First-principles data

- HoNi4As2 (space group P42/mnm), (211) surface: RPBE E_ads(H) from RPBE -0.54 eV, ΔE_ads(CH3) at the RPBE level 0.64 eV, energy of adsorption of H minus that of CH3 using the Hammer–Hansen–Nørskov revised PBE (RPBE) functional -1.18 eV
- Rh5Te (space group P4/nmm), (001) surface: RPBE E_ads(H) from RPBE 0.11 eV, ΔE_ads(CO) at the RPBE level -0.02 eV, energy of adsorption of H minus that of CO using the Hammer–Hansen–Nørskov revised PBE (RPBE) functional 0.13 eV
- CaScMg2Si2 (space group Pmn21), (120) surface: RPBE E_ads(H) from RPBE -0.62 eV
- Np2Cu4As5 (space group I4/mmm), (001) surface plane: RPBE E_ads(H) from RPBE -0.44 eV, ΔE_ads(CO) at the RPBE level -0.67 eV, energy of adsorption of H minus that of CO using the Hammer–Hansen–Nørskov revised PBE (RPBE) functional 0.22 eV